| compound | symmetry | case | measured | method | formation energy per atom [eV/atom] |
|---|---|---|---|---|---|
| monoclinic Nb₂O₅ | C2 | - | Nb2O5 (phase not stated): formation enthalpy = -455.2 kcal/mol (298 K, combustion calorimetry) | DFT-r2SCAN | -2.54 |
| Rb2KYF6 | P21/c | - | - | DFT-r2SCAN | -3.58 |
| orthorhombic Sc₅Co | Cmcm | - | - | DFT-r2SCAN | -0.05 |
| cubic UGe₃ | Pm3̄m | spin-restricted | UGe3 (Pm-3m): formation enthalpy = -25.5 kcal/mol (298 K) | DFT-r2SCAN | -0.27 |
| TaPdPt2 | Pmmn | - | - | DFT (LDA) | -0.73 |
| beta-Zn₂V₂O₇ | C2/m | - | - | r2SCAN+rVV10 | -2.25 |
| MgRhZn2 | Fm-3m | - | - | DFT-r2SCAN | -0.35 |
| mullite-type Bi₂Al₄O₉ | - | - | - | DFT-r2SCAN | -2.66 |
| MgZn2Te3 | Cc | - | - | DFT-r2SCAN | -0.72 |
| TaMoSe2S2 | P-6m2 | - | - | r2SCAN+D4 | -0.99 |
| monoclinic Ir₃₂PdIn₁₅B₃₂ | C2/m | - | - | DFT-r2SCAN | -0.25 |
| monoclinic Ca₃La₄O₉ | Cc | - | - | DFT-r2SCAN | -3.44 |
| O3-type NaCrS2 | R-3m | - | - | r2SCAN+rVV10 | -1.28 |
| rosiaite (PbSb₂O₆) | - | - | - | DFT-r2SCAN | -1.55 |
| Ca2GeO4 | Pbam | - | - | DFT-HSE06 | -2.50 |
| KPr2AgS4 | Cmcm | - | - | r2SCAN+rVV10 | -1.83 |
| monoclinic Ni₅Ge₃ | C2/c | - | - | revTPSS | -0.38 |
| cubic SrMgCu₄ | F4̄3m | - | - | DFT-r2SCAN | -0.01 |
| monoclinic GeVTe₆ | C2/m | - | - | DFT-r2SCAN | -0.19 |
| orthorhombic Rh₄Ge | Cmmm | - | - | DFT-r2SCAN | -0.09 |
| monoclinic Ge₂SiS₆ | C2/c | - | - | r2SCAN+rVV10 | -0.47 |
| orthorhombic Ba₅Sc₆O₁₄ | Cmc2₁ | - | - | PBE0 | -3.25 |
| tetragonal Ba₁₆PrAg₈Sc₇O₃₂ | I4/mmm | - | - | DFT-r2SCAN | -2.68 |
| perovskite-type RbTaO₃ | - | - | - | DFT-r2SCAN | -2.83 |